Calculations on an O atom (neighbours Ga at 1.85 Å (which has 4 O), In at 2.11 Å (5 O), In at 2.13 Å (6 O)) in non-crystalline In–Ga–Zn oxide with [In]:[Ga]:[Zn] = 3:1:2 (quenched structure 4, no defects) with r2SCAN ΔSCF (remark: not checked against measurements; a learned potential made the glass) yield a core-level O 1s binding-energy shift (relative to its element's mean in the defect-free film) of -0.18 eV.
With optB88-vdW on rev-vdW-DF2 geometries, we obtain for an ordered monolayer of the silanetriol C2H8O3Si (O-H* + R-Si(OH)3 → O-Si(OH)2R* + H2O, R = ethyl) on α-cristobalite SiO$_2$(101) slab with a single-silanol surface coverage of 4.9 per nm² (4.9 molecules per square nanometre, with 2 in the computational cell) (remark: not checked against measurements; the silanes aren't cross-linked) a reaction energy per molecule (from the uncoated surface and the gas, negative if favourable) of -0.99 eV.
Calculations on the isolated neutral Kr–Mo diatomic system (lowest electronic state found, unrestricted calculation) with scalar-relativistic r2SCAN yield a net number of unpaired spins (0.7 Å apart) of 2, a net number of unpaired spins (0.8 Å apart) of 2, a net number of unpaired spins (0.9 Å apart) of 2, a net number of unpaired spins (1 Å apart) of 2, a net number of unpaired spins (1.1 Å apart) of 2 and a net number of unpaired spins (1.2 Å apart) of 0.00.
With ωB97M-V//ωB97X-D3(BJ), we obtain for the VO$_2$⁻ + Cl dissociation channel of electron attachment to an isolated VO$_2$Cl molecule (remark: not checked against measurements; unsure, as CCSD(T) disagrees) a thermochemical threshold energy at 0 K of 2.18 eV.
Calculations on an isolated pair of neutral Ge and Lu atoms (lowest electronic state found, relative to the separate atoms) with scalar-relativistic LDA (remark: not checked against measurements) yield an interaction energy (1.4 Å apart) of 26.90 eV, an interaction energy (1.5 Å apart) of 16.70 eV, an interaction energy (1.6 Å apart) of 10.05 eV, an interaction energy (1.8 Å apart) of 2.730 eV, an interaction energy (2 Å apart) of -0.534 eV and an interaction energy (2.2 Å apart) of -2.349 eV.
Calculations on an O atom (bonded to 2 In and 2 Zn; 3.47 Å from the defect) at an O vacancy (charge 0; the missing O was bonded to 2 In and 2 Zn; nearest metals Zn at 1.8 Å, In at 1.9 Å, Zn at 2.2 Å, In at 2.5 Å and In at 2.9 Å) in non-crystalline In–Ga–Zn oxide with [In]:[Ga]:[Zn] = 2:1:2 with DFT-r2SCAN (remark: not checked against measurements; a learned potential made the glass; it may ionize in a larger cell; with the core hole its sign may differ) yield an initial-state O 1s binding-energy shift (relative to its element's mean in the defect-free film) of -0.21 eV and an initial-state O 1s binding-energy shift (relative to the same atom without the defect) of -0.24 eV.
With ωB97M-V//ωB97X-D3(BJ), we obtain for gaseous Ru(PF3)3 (name: tris(trifluorophosphine)ruthenium) (remark: not checked against measurements; spin-contaminated) an anion vertical detachment energy of 3.20 eV.
With unimolecular rate theory on ωB97M(2)//PBE0-D3(BJ), we obtain for gaseous Al(CH3CH(CH2)CH3)2Cl (10 Pa in N$_2$ carrier gas at 100 Pa) (remark: the same calculation in ωB97M-V missed its lab check on main-group rates) a log10 of the total one-step unimolecular decomposition rate in s⁻¹ (100 °C) of -4.0, a log10 of the total one-step unimolecular decomposition rate in s⁻¹ (200 °C) of -0.4, a log10 of the total one-step unimolecular decomposition rate in s⁻¹ (300 °C) of 2.0, a log10 of the total one-step unimolecular decomposition rate in s⁻¹ (400 °C) of 3.6 and a temperature at which the total one-step unimolecular decomposition rate reaches 0.01 s⁻¹ of 150 °C.
Calculations on an O vacancy (charge +2; 3.1 Å into the amorphous ZrO2 from the interface; nearest its centre are Zr at 2.3 Å, O at 2.4 Å and Zr at 2.5 Å) in a stack of amorphous ZrO2 on amorphous Al2O3 with PBEsol on HSE06 geometries (remark: atoms' shifts narrowly missed their lab check; one small model of the interface; includes a wider rearrangement of the stack) yield an initial-state O 1s binding-energy shift caused by the defect (one atom 3.0 Å from the defect's centre) of 0.16 eV, an initial-state O 1s binding-energy shift caused by the defect (one atom 3.2 Å from the defect's centre) of 0.30 eV, an initial-state O 1s binding-energy shift caused by the defect (one atom 3.3 Å from the defect's centre, the 3rd highest in value of 3 sorts there) of 0.21 eV, an initial-state O 1s binding-energy shift caused by the defect (one atom 3.3 Å from the defect's centre, the 2nd highest in value of 3 sorts there) of 0.29 eV, an initial-state O 1s binding-energy shift caused by the defect (one atom 3.3 Å from the defect's centre, the highest in value of 3 sorts there) of 0.44 eV and an initial-state O 1s binding-energy shift caused by the defect (one atom 3.6 Å from the defect's centre, the lower in value of 2 sorts there) of 0.07 eV.
Calculations on the reaction O-H* + Ti(OiPr)4 → O-Ti(OiPr)3* + iPrOH (first ligand exchange) on hydroxylated α-Al$_2$O$_3$ substrate, (0001) face, bridging OH site density 15.3 nm⁻² (A = 1.37 nm² per surface cell) with HSE06-D3(BJ)//r2SCAN+rVV10 (remark: not checked against measurements) yield an adsorption energy before reaction (negative if bound) of -1.76 eV, a reaction energy (from the separated reactants to the separated products) of -1.06 eV, a reaction energy (from the separated reactants to the separated products, at the best site found) of -1.42 eV, a reaction energy (from the separated reactants to the adsorbed products, before desorption) of -1.96 eV and a desorption energy of the gaseous product of 0.90 eV.
With ωB97X-D3(BJ), we obtain for gaseous ZnHCl (name: chlorohydridozinc) a Zn-H distance of 1.519 Å, a Zn-Cl distance of 2.102 Å and a Cl-Zn-H angle of 180 degrees.
Calculations on the gas-phase dissociative ionization e⁻ + GeMe2(NH2) → GeMe(NH2)⁺ + CH3 + 2 e⁻ with PBE0-D3(BJ)//ωB97X-D3(BJ) (remark: not checked against measurements) yield a thermochemical threshold energy at 0 K of 9.60 eV.
With PBEsol on HSE06 geometries, we obtain for the oxygen-vacancy pair (O$_{\mathrm{i}}$–v$_{\mathrm{Si}}$) in c-silicon (charge -1, spin 1/2, about C2v symmetry, nucleus: Si with 4 Si at 2.36 to 2.37 Å, 3.97 Å from the atom with the most spin, mean of 2 alike) a net spin on the atom (in its Voronoi cell) of 0.022 electrons.
Calculations on an O atom (bonded to 1 In, 1 Ga and 1 Zn; 3.60 Å from the defect) at interstitial H (charge +1; as a hydroxyl; nearest metals Zn at 2.4 Å, In at 2.6 Å, In at 2.9 Å, In at 3.1 Å and Ga at 3.2 Å) in low-density amorphous InGaZnO$_4$ (5.24 g/cm³) with DFT-r2SCAN (remark: not checked against measurements; a learned potential made the glass; without the cell's charged background, about 0.2 eV higher per unit of positive charge; with the core hole its sign may differ) yield an initial-state O 1s binding-energy shift (relative to its element's mean in the defect-free film) of 0.33 eV and an initial-state O 1s binding-energy shift (relative to the same atom without the defect) of 0.20 eV.
Calculations on the Pd impurity in the bcc-Mo Σ3(110) twist GB (1 solute atom per 0.84 nm²) with DFT-r2SCAN (remark: this method missed its lab check) yield a segregation energy from a substitutional site in bulk Mo (negative if bound) (most stable site) of -0.47 eV.
Calculations on *Ru(C$_2$H$_5$) + *O → *Ru(CH$_3$CH) + *OH on Ru(0001) with r2SCAN+rVV10//rev-vdW-DF2 (remark: this method puts whole depositions too far uphill) yield a reaction energy (each species adsorbed separately) of 0.55 eV.
Calculations on NbRhSi (niobium rhodium silicide) in Pnma, orthorhombic (r2SCAN-relaxed structure, b < a < c) with DFT-r2SCAN yield a ballistic conductance per area (across the (001) plane) of 0.140 ×10¹⁵ S/m², a ballistic conductance per area (across the (100) plane) of 0.143 ×10¹⁵ S/m², a ballistic conductance per area (across the (010) plane) of 0.168 ×10¹⁵ S/m², a ballistic conductance per area (across the (110) plane) of 0.159 ×10¹⁵ S/m², a ballistic conductance per area (across the (101) plane) of 0.138 ×10¹⁵ S/m² and a ballistic conductance per area (across the (011) plane) of 0.165 ×10¹⁵ S/m².
With B2GP-PLYP-D3(BJ)//ωB97X-D3(BJ), we obtain for gaseous WOBr2 (name: dibromooxotungsten) (remark: not checked against measurements; a ground state's spin is unsure) a vertical ionization energy of 8.51 eV, an adiabatic ionization energy of 8.31 eV, a vertical electron affinity of 1.94 eV and an adiabatic electron affinity of 2.01 eV.
Calculations on the loss of one H atom from adsorbed CH$_3$CH to the Rh(111) surface, leaving CH$_3$C* and H* with RPBE//rev-vdW-DF2 yield an activation barrier from the adsorbed reactant of 0.02 eV.
With DFT-HSE06, we obtain for substitutional Nb at the Si site in an amorphous SiO$_2$ stack between Ru(0001) electrodes with 1.1 extra O/nm² (2.5 Å from the outer electrode plane, interface 1, nearest neighbours 4 O, 10.5×10¹³ per cm²) (remark: one site in one model; run without spin; a hybrid's energy for a metal is a doubtful reference; not checked against measurements) a formation energy at the electrode's Fermi level (against bcc Nb and Si) of -0.04 eV.
With B2GP-PLYP-D3(BJ)//ωB97X-D3(BJ), we obtain for dissociative electron attachment to gas-phase NiClBr yielding Cl⁻ and NiBr (remark: not checked against measurements) a thermochemical threshold energy at 0 K of -0.33 eV.
With B3LYP-D4/C-PCM, we obtain for the second transition state in the aqueous oxidation of the Si-H bond of SiHF2-H by HO2⁻ (3 further explicit waters, etchant at 1 mol/L, multistep oxidation; at this point: 2 H transfers) a Si-H distance (bond to the leaving group) of 1.477 Å and a magnitude of the imaginary frequency of 874 cm-1.
Calculations on intact adsorbed SiF4 on HfO$_2$ (amorphous, 6.7 surface OH per nm²) (θ = 0.84 nm⁻²) with r2SCAN on r2SCAN+rVV10 geometries (remark: one small patch, and a learned potential made the glass) yield a shift of the vacuum level by the adsorbate (relative to the adsorbate-free surface) of 0.98 eV.
Calculations on the reaction Si-CH3 + H2 → Si-H + CH4 of one molecule with one Si-CH3 bond in a-SiCN:H with 39 at.% H (modeled as Si$_{36}$N$_{22}$C$_{28}$H$_{54}$) (at one 1.87 Å Si–C linkage selected for a low-energy saddle point, target Si bonded to 2 N and 2 C, leaving C to 3 H and 1 Si, with Si–C–X angles of 109°, 110° and 114°) with rev-vdW-DF2 on r2SCAN+rVV10 geometries (remark: barely checked against measurements; the glass is a bond-switching model; other bonds change too; probably about 0.2 eV too low, to judge by coupled cluster on molecules) yield a transition-state energy (relative to the free gas and the empty glass) of 2.50 eV and an activation barrier (from the molecule's lowest state beside the bond) of 2.60 eV.